{"formula": "(C₄H₈O₂)(Cl₂)", "sg": "C2/m", "xc": "DFT (r2SCAN)", "E_form [eV/atom]": -0.31}